compound  system  functional  remark  migration barrier (along [1-10]) [eV]  migration barrier (along [11-4]) [eV]  migration barrier in the easiest direction minus the bulk's [eV]  migration barrier in the easiest direction minus the bulk's, plus the segregation energy [eV]
diffusion of the B interstitial or interstitialcy along the Σ9 (221)[1-10] symmetric tilt grain boundary in diamond-cubic Si  charge state 0  r2SCAN meta-GGA  not checked against measurements  1.07  1.29  0.81  -0.22